When the (111) surface of Y2S (P4/nmm) is calculated with r²SCAN, the surface energy is 1.01 J/m2.